Computed values

When AgTi2 (space group I4/mmm) (at 1.5 GPa) is calculated with DFT-PBEsol, the lowest optical phonon at the zone centre (negative if imaginary) is 133.7 cm⁻¹.